DFT results

According to r2SCAN ΔSCF on HSE06 geometries, a Ga atom (bonded to 3 N at 1.86 to 1.87 Å; 2.4 Å from the defect's centre; 6.0 Å into the GaN from the interface at the Ga face (0001) of GaN) at an N vacancy (charge +3; 6.2 Å into the GaN from the interface at the N face (000-1) of GaN) in a stack of pseudomorphic Al0.25Ga0.75N on GaN(0001) (remark: atoms' shifts narrowly missed their lab check; one small model of the interface; the alloy is an ordered stand-in; a final state kept from drawing electrons into an empty level) has an EB(Ga 2p, with defect) − EB(Ga 2p, same atom without defect) of 1.80 eV.
At the HSE06 ΔSCF on r2SCAN geometries level, a Ga atom (neighbours O at 1.83, 1.86 and 1.89 Å; H at 1.63 Å; nearest metal Zn at 3.22 Å; 1.63 Å from the defect) at an O vacancy holding one H (charge -1; as H on metal; the missing O was bonded to 1 In, 1 Ga and 1 Zn; nearest metals Zn at 1.9 Å, Ga at 1.9 Å, In at 2.2 Å, Ga at 3.2 Å and In at 3.7 Å) in amorphous In-Ga-Zn oxide (In:Ga:Zn = 3:2:1) (remark: not checked against measurements; a learned potential made the glass; metals trap two of the electrons, and in HSE06 such forms are almost never as stable as charge +1; without the cell's charged background, about 0.2 eV higher per unit of positive charge) shows a Ga 2p chemical shift in binding energy, referenced to the average of all Ga sites in the defect-free film of 0.25 eV.
At the r2SCAN ΔSCF level, the Ti_Ga-C_O associate in monoclinic gallium oxide (charge -1, on the O site with 4 Ga at 1.87 to 2.07 Å and the Ga site with 6 O at 1.94 to 2.07 Å, atom: Ga with 5 O at 1.94 to 2.35 Å and 1 C at 1.95 Å, 2.0 Å from the defect) (remark: such values missed their lab check, which had only other elements) shows a ΔEB(Ga 2p) relative to the same site in the perfect lattice of -0.97 eV, a Ga 2p binding energy minus its site-averaged value in the defect-free lattice of -1.01 eV, a Ga 2p BE shift due to initial-state effects, relative to the same lattice site in the pristine bulk of -0.62 eV and a final-state term of the Ga 2p CLS (referenced to the equivalent site in the defect-free bulk) of -0.35 eV.
According to HSE06 ΔSCF on r2SCAN geometries, a Ga atom (neighbours O at 1.85, 1.89 and 1.93 Å; H at 1.55 Å; nearest metal Ga at 3.06 Å; 1.55 Å from the defect) at interstitial H (charge -1; as H on metal; nearest metals Ga at 1.6 Å, Ga at 2.9 Å, In at 3.4 Å, In at 3.4 Å and Ga at 3.5 Å) in a-InGaO (In:Ga = 1:5) (remark: not checked against measurements; a learned potential made the glass; usually not the lowest form at this charge; without the cell's charged background, about 0.2 eV higher per unit of positive charge) has a Ga 2p chemical shift in binding energy, referenced to the average of all Ga sites in the defect-free film of -0.32 eV.
At the HSE06 ΔSCF on r2SCAN geometries level, a Ga atom (neighbours O at 1.78, 1.81 and 1.90 Å; H at 1.67 Å; nearest metal Ga at 3.09 Å; 1.67 Å from the defect) at an O vacancy holding one H (charge +1; as H on metal; the missing O was bonded to 2 In and 1 Ga; nearest metals Ga at 1.9 Å, In at 1.9 Å, In at 2.5 Å, Ga at 2.9 Å and Zn at 3.0 Å) in amorphous oxide with a metal composition of In:Ga:Zn = 2:3:1 (remark: not checked against measurements; a learned potential made the glass; without the cell's charged background, about 0.2 eV higher per unit of positive charge) shows a Ga 2p chemical shift in binding energy, referenced to the average of all Ga sites in the defect-free film of 0.57 eV.
According to HSE06 ΔSCF on r2SCAN geometries, a Ga atom (neighbours O at 1.82, 1.87, 1.94, 1.95 and 2.05 Å; nearest metal Ga at 2.85 Å; 3.02 Å from the defect) at an O vacancy (charge +2; the missing O was bonded to 3 Ga; nearest metals Ga at 2.6 Å, Ga at 2.7 Å, Ga at 2.8 Å, Ga at 3.0 Å and Ga at 3.4 Å) in a-GaZnO (Ga:Zn = 5:1) (remark: not checked against measurements; a learned potential made the glass; without the cell's charged background, about 0.2 eV higher per unit of positive charge) has a Ga 2p chemical shift in binding energy, referenced to the average of all Ga sites in the defect-free film of -0.20 eV.